DFT results

With MACE-MPA-0 (machine-learned potential), we obtain for HfSi$_2$GeO$_8$ (space group P-1, no. 2) a VRH shear modulus G of 144.0 GPa, a polycrystalline Young's modulus (Hill) of 360.0 GPa, an isotropic Poisson ratio (VRH) of 0.250, a polycrystalline longitudinal sound velocity of 8.230 km/s, a polycrystalline transverse sound velocity of 4.751 km/s and a Debye temperature derived from elastic moduli of 743.0 K. With DFT (LDA), we obtain for Fe$_3$Ni$_3$O$_8$ (space group Imm2, no. 44) (uniaxially strained by +1.6% along [001], zero transverse strain) (remark: doubtful) a DOS within ~0.4 eV of E$_F$ of 0.687 states/eV per atom, a spin polarisation in the vicinity of the Fermi level of -69.12 % and a largest local spin magnetic moment μ$_{spin}$ of 3.305 Bohr magnetons.